Crystal & System & Theory & Remark & Result \\
\hline
the reaction Al(C2H5)2(Cp)* → Al(C2H5)(Cp)* + C2H5* on Al/Ir-terminated IrAl(110) & - & r²SCAN+rVV10//rev-vdW-DF2 & this method puts whole depositions too far uphill & Δ$_r$E for separately adsorbed species -0.28 eV \\
bare W(110) surface & reaction MoOCl4 → MoOCl3* + Cl* at a full inhibitor layer of (dimethylamino)trimethylsilane (bound by SiMe3(NMe2) → SiC5H14N* + ½ H2; 2.0 per nm²), lateral cell area: 1.48 nm² & r²SCAN+rVV10 & not checked against measurements; other bonds change too; the inhibitors move aside, over an unknown barrier & reaction energy to the adsorbed products, relative to the separated reactants -4.85 eV \\
cleavage of adsorbed N$_2$H$_4$ into 2 surface-bound NH$_2$ fragments on the (0001) surface of ruthenium already carrying 2.5 acetylacetonate groups per square nanometer & 1.59 nm² cell, acac: acetylacetonate & r²SCAN+rVV10//rev-vdW-DF2 & not checked against measurements & Δ$_r$E for separately adsorbed species -1.41 eV \\
CCHCHCCO* dissociation into CCHCHC* and CO* on Rh(211) & - & rev-vdW-DF2 & not checked against measurements & Δ$_r$E for separately adsorbed species -1.00 eV \\
H-passivated Si(100)-2×1 with each dimer atom bonded to one H & reaction Si-H* + SiHCl3 → Si-Cl* + SiH2Cl2, lateral cell area: 1.18 nm² & rev-vdW-DF2//r²SCAN+rVV10 & not checked against measurements & reaction energy to the adsorbed products, relative to the separated reactants -0.26 eV; E(separated products) − E(separated reactants) -0.02 eV; reaction energy for desorption of the gaseous product 0.24 eV \\
SiH$_3$CH$_2$CHCH$_2$(ads) → CH$_2$CHCH$_2$(ads) + SiH$_3$(ads) on IrSi(011) with Si termination, axes b < a < c & - & optB88-vdW//rev-vdW-DF2 & not checked against measurements; a pose with a barely broken bond is lower & Δ$_r$E for separately adsorbed species -1.18 eV \\
CHCHCHCHCHO + O → CCHCHCHCHO + OH reaction with all species adsorbed on Ni(111) & - & r²SCAN+rVV10//rev-vdW-DF2 & not checked against measurements & Δ$_r$E for separately adsorbed species 0.11 eV \\
Zn(C$_2$H$_5$)* + IrF$_6$* → Zn(C$_2$H$_5$)F* + IrF$_5$* on Ir(111) & - & optB88-vdW//rev-vdW-DF2 & this method puts whole depositions too far uphill & Δ$_r$E for separately adsorbed species -0.88 eV \\
bare Mo(110) surface & reaction GaCl3 → Ga* + Cl* + Cl* + Cl* (in which further bonds part too), lateral cell area: 1.12 nm² & RPBE//r²SCAN+rVV10 & not checked against measurements; other bonds change too & annealed-surface reaction energy, separated reactants to adsorbed products -3.30 eV \\
the reaction O2* → 2 O* on Ni/Si-terminated NiSi(010) (axes b < a < c) & - & rev-vdW-DF2 & not checked against measurements & Δ$_r$E for separately adsorbed species -4.03 eV \\
β-Si3N4(0001) with 6.0 OH and 6.0 NH per nm² & reaction N-H* + butanal → N-(butanal·H)*, 1.50 nm² cell & rev-vdW-DF2//r²SCAN+rVV10 & not checked against measurements; the slab has a lower form & annealed-surface reaction energy, separated reactants to adsorbed products 0.91 eV \\
CH$_2$CN(ads) → CH$_2$(ads) + CN(ads) on NiSi$_2$(111) with Si termination & - & rev-vdW-DF2 & not checked against measurements & Δ$_r$E for separately adsorbed species 0.68 eV \\